Task: estimate the r2SCAN+rVV10 result for Cs2Sc2US6 (space group C2/m).
Answer: ΔHf -2.0 eV/atom

Task: estimate the r2SCAN meta-GGA result for NaLi2LaP2 (space group P-3m1).
Answer: ΔHf -1.1 eV/atom

Task: estimate the r2SCAN+U result for NaSrCeF6 (space group P3).
Answer: ΔHf -4.1 eV/atom

Task: estimate the r2SCAN meta-GGA result for Ca2Ni3Si5 (space group Ibam).
Answer: ΔHf -0.6 eV/atom

Q: What does r2SCAN meta-GGA give for Hf5Fe4Ni (space group P4/mmm)?
A: The ΔHf is -0.2 eV/atom.

Task: estimate the r2SCAN meta-GGA result for NaCuTiSeS2 (space group Cmcm).
Answer: ΔHf -1.2 eV/atom

Task: estimate the r2SCAN+rVV10 result for Ra4Fe2S4I5 (space group I4/m).
Answer: ΔHf -1.8 eV/atom

Task: estimate the r2SCAN meta-GGA result for Cu4Au5Ge (space group P4/mmm).
Answer: ΔHf 0.0 eV/atom